DFT results

When Zr6Cu16Al7 (space group Fm-3m) is calculated with r2SCAN, the imaginary part of the interband dielectric function at 0.5 eV is 87, the imaginary part of the interband dielectric function at 0.75 eV is 84, the imaginary part of the interband dielectric function at 1 eV is 48, the imaginary part of the interband dielectric function at 1.25 eV is 33, the imaginary part of the interband dielectric function at 1.5 eV is 27 and the imaginary part of the interband dielectric function at 2 eV is 21.
When NiPt2 (space group Cmcm) is calculated with r2SCAN, the imaginary part of the interband dielectric function at 3 eV is 13 and the imaginary part of the interband dielectric function at 5 eV is 5.2.
We ran r2SCAN+rVV10 on Bi2Ce4Fe (space group I4/mmm) and found that its imaginary part of the interband dielectric function at 3 eV is 16 and its imaginary part of the interband dielectric function at 5 eV is 11.
When Ag6La2Zn (space group P-3m1) is calculated with r2SCAN, the imaginary part of the interband dielectric function at 3 eV is 6.6 and the imaginary part of the interband dielectric function at 5 eV is 6.9.
We ran r2SCAN on BCCoPu (space group P4/nmm) and found that its imaginary part of the interband dielectric function at 0.5 eV is 49, its imaginary part of the interband dielectric function at 0.75 eV is 37, its imaginary part of the interband dielectric function at 1 eV is 33, its imaginary part of the interband dielectric function at 1.25 eV is 30, its imaginary part of the interband dielectric function at 1.5 eV is 27 and its imaginary part of the interband dielectric function at 2 eV is 21.
When AgAu2Y3 (space group P4/mmm) is calculated with r2SCAN, the imaginary part of the interband dielectric function at 3 eV is 6.2 and the imaginary part of the interband dielectric function at 5 eV is 6.3.
When Ag3AuMg3Zn2 (space group P-62m) is calculated with r2SCAN, the imaginary part of the interband dielectric function at 3 eV is 9.3 and the imaginary part of the interband dielectric function at 5 eV is 2.5.
We ran r2SCAN on Mg3Rh2Pt (space group P-3m1) and found that its imaginary part of the interband dielectric function at 0.5 eV is 35, its imaginary part of the interband dielectric function at 0.75 eV is 22, its imaginary part of the interband dielectric function at 1 eV is 15, its imaginary part of the interband dielectric function at 1.25 eV is 14, its imaginary part of the interband dielectric function at 1.5 eV is 20 and its imaginary part of the interband dielectric function at 2 eV is 16.
We ran r2SCAN on Ge2Pd5Y2 (space group P4/mmm) and found that its imaginary part of the interband dielectric function at 3 eV is 9.7 and its imaginary part of the interband dielectric function at 5 eV is 7.0.
We ran r2SCAN+U on GdCu3Mn4O12 (space group Im-3) and found that its imaginary part of the interband dielectric function at 0.5 eV is 4.5, its imaginary part of the interband dielectric function at 0.75 eV is 2.1, its imaginary part of the interband dielectric function at 1 eV is 1.5, its imaginary part of the interband dielectric function at 1.25 eV is 1.4, its imaginary part of the interband dielectric function at 1.5 eV is 1.8 and its imaginary part of the interband dielectric function at 2 eV is 3.4.
We ran r2SCAN on BiPdSe (space group P3m1) and found that its imaginary part of the interband dielectric function at 0.5 eV is 5.4, its imaginary part of the interband dielectric function at 0.75 eV is 16, its imaginary part of the interband dielectric function at 1 eV is 43, its imaginary part of the interband dielectric function at 1.25 eV is 38, its imaginary part of the interband dielectric function at 1.5 eV is 36 and its imaginary part of the interband dielectric function at 2 eV is 33.
When Ca2Si6Sr (space group C2/m) is calculated with r2SCAN, the imaginary part of the interband dielectric function at 3 eV is 14 and the imaginary part of the interband dielectric function at 5 eV is 8.8.
We ran r2SCAN on AlAu2Zn2 (space group Cmc2_1) and found that its imaginary part of the interband dielectric function at 0.5 eV is 117, its imaginary part of the interband dielectric function at 0.75 eV is 82, its imaginary part of the interband dielectric function at 1 eV is 51, its imaginary part of the interband dielectric function at 1.25 eV is 32, its imaginary part of the interband dielectric function at 1.5 eV is 22 and its imaginary part of the interband dielectric function at 2 eV is 18.
We ran r2SCAN on Sr2NiP2 (space group C2/m) and found that its imaginary part of the interband dielectric function at 3 eV is 6.5 and its imaginary part of the interband dielectric function at 5 eV is 5.6.
When MgRh2Sn4 (space group R-3m) is calculated with r2SCAN, the imaginary part of the interband dielectric function at 0.5 eV is 63, the imaginary part of the interband dielectric function at 0.75 eV is 56, the imaginary part of the interband dielectric function at 1 eV is 26, the imaginary part of the interband dielectric function at 1.25 eV is 17, the imaginary part of the interband dielectric function at 1.5 eV is 12 and the imaginary part of the interband dielectric function at 2 eV is 11.
When In2Pt3Sc (space group Cmmm) is calculated with r2SCAN, the imaginary part of the interband dielectric function at 0.5 eV is 103, the imaginary part of the interband dielectric function at 0.75 eV is 43, the imaginary part of the interband dielectric function at 1 eV is 27, the imaginary part of the interband dielectric function at 1.25 eV is 21, the imaginary part of the interband dielectric function at 1.5 eV is 24 and the imaginary part of the interband dielectric function at 2 eV is 22.
We ran r2SCAN on Ti3Zn (space group Pmmn) and found that its imaginary part of the interband dielectric function at 3 eV is 15 and its imaginary part of the interband dielectric function at 5 eV is 5.7.
When InLa3Se2 (space group Immm) is calculated with r2SCAN+rVV10, the imaginary part of the interband dielectric function at 3 eV is 5.0 and the imaginary part of the interband dielectric function at 5 eV is 5.3.
We ran r2SCAN+rVV10 on AsBa2BiSn (space group P2_1/m) and found that its imaginary part of the interband dielectric function at 3 eV is 13 and its imaginary part of the interband dielectric function at 5 eV is 7.0.
We ran r2SCAN on B5Y2 (space group C2/c) and found that its imaginary part of the interband dielectric function at 0.5 eV is 44, its imaginary part of the interband dielectric function at 0.75 eV is 32, its imaginary part of the interband dielectric function at 1 eV is 24, its imaginary part of the interband dielectric function at 1.25 eV is 20, its imaginary part of the interband dielectric function at 1.5 eV is 16 and its imaginary part of the interband dielectric function at 2 eV is 13.
We ran r2SCAN+rVV10 on SrLa5Se6 (space group C2/m) and found that its imaginary part of the interband dielectric function at 3 eV is 1.1 and its imaginary part of the interband dielectric function at 5 eV is 7.7.
When B2BaLaPt8 (space group P6/mmm) is calculated with r2SCAN, the imaginary part of the interband dielectric function at 3 eV is 16 and the imaginary part of the interband dielectric function at 5 eV is 6.6.
When AgGa2Sn (space group C2/c) is calculated with r2SCAN, the imaginary part of the interband dielectric function at 3 eV is 8.6 and the imaginary part of the interband dielectric function at 5 eV is 3.0.
When AuNbTi2 (space group P4/mmm) is calculated with r2SCAN, the imaginary part of the interband dielectric function at 3 eV is 14 and the imaginary part of the interband dielectric function at 5 eV is 6.8.